Simulation summary

Ag4Pb in R-3m / r²SCAN / formation energy: 0.13 eV/atom
inverse Heusler Mn2CoAl in F-43m / SevenNet-0 (machine-learned potential) / formation energy: -0.24 eV/atom
In2B2PSb3 in P-4m2 / LDA (remark: doubtful: it includes the strain energy of another functional's geometry) / formation energy: 0.28 eV/atom
ZrTaGa4 in P6/mmm / rev-vdW-DF2 (remark: doubtful: it includes the strain energy of another functional's geometry) / formation energy: -0.15 eV/atom
Sr3Ca3SeTeS4 in C2 / PBEsol / formation energy: -2.05 eV/atom
Y4GaInN6 in C2/m / MS2 (remark: doubtful: it includes the strain energy of another functional's geometry) / formation energy: -1.15 eV/atom
Pd2NiSi4 in C2/m / PBEsol (remark: doubtful: it relaxed to a cell whose proportions differ from the given one's by over 8%) / formation energy: -0.40 eV/atom
MgCd2Te3 in Cc / vdW-DF-C09 (remark: doubtful: it includes the strain energy of another functional's geometry) / formation energy: -0.47 eV/atom